r²SCAN gives trigonal erbium oxyselenide(0001) (P-3m1) (outermost layer O, subsurface Er) a surface relaxation Δz of the outer O atoms (relative to the slab center, outward positive) of 0.01 angstrom.
r²SCAN predicts that triclinic CoNi7Si8(010) (P-1) (outermost layer Ni, subsurface Si, Si, Ni, Ni, Si and Ni) has a surface relaxation Δz of the outer Ni atoms (relative to the slab center, outward positive) of -0.35 angstrom.